Computed values

Compound & Case & Functional & Remark & Result \\
\hline
α-cristobalite SiO$_{2}$(101) with single silanols (one OH per surface Si) at 4.9 per nm² & reaction O-H* + SiHCl3 → O-SiHCl2* + HCl (first ligand exchange), in-plane supercell area 1.63 nm² & r²SCAN+rVV10 & not checked against measurements & adsorption energy before reaction (negative if bound) -0.42 eV; reaction energy (from the separated reactants to the separated products) -0.40 eV; reaction energy (from the separated reactants to the adsorbed products, before desorption) -0.81 eV; desorption energy of the gaseous product 0.41 eV \\
bare Ge(001)-2×1 surface & reaction SiH3Cl(g) → SiH2Cl* + H* (dissociative adsorption) at the two atoms of one dimer (bare Ge and bare Ge), in-plane supercell area 2.56 nm² & RPBE//r²SCAN+rVV10 & not checked against measurements & adsorption energy before reaction (negative if bound) 0.07 eV; reaction energy (from the separated reactants to the product) -0.81 eV \\
Si(111), with one H on each top Si atom & etch step (*Si)SiF3 + HCl(g) → *SiH + SiClF3(g) (HCl breaking the last Si-Si back bond; once the site has reacted with 2 HF), 1.15 nm² cell & rev-vdW-DF2//r²SCAN+rVV10 & not checked against measurements & adsorption energy before reaction (negative if bound) -0.19 eV; reaction energy (from the separated reactants to the separated products, at the best site found) -1.08 eV \\
bare rutile TiO2(110) & reaction MoO2Cl2 → MoO2Cl* + Cl* (dissociative adsorption), in-plane supercell area 1.15 nm² & rev-vdW-DF2//r²SCAN+rVV10 & not checked against measurements; sensitive to the slab's thickness & adsorption energy before reaction (negative if bound) -1.21 eV; reaction energy (from the separated reactants to the product) -1.65 eV; reaction energy (from the separated reactants to the product, at the best site found) -2.09 eV \\